Simulation summary

TASK run on O vacancy with 2 H added, near the interface between amorphous HfO2 and the amorphous SiO2 beneath it (model 2), 1.0 Å into the a-HfO2 from interface 1 (remark: one site in one model; a metastable level in HSE06; the passivant doesn't stay bonded at the defect; the same calculation in HSE06 missed its lab check) finished: +3/+2 CTL referenced to the VBM of amorphous HfO2 = 1.03 eV
TASK run on O vacancy near the amorphous HfO2/amorphous Al2O3 interface, within a-Al2O3, 1.9 Å beyond interface 1, first shell of 3 Al (remark: one site in one model; a metastable level in HSE06; not converged with the cell's size; a lower structure may be missing; the same calculation in HSE06 missed its lab check) finished: +2/+1 CTL referenced to the VBM of amorphous HfO2 = 3.85 eV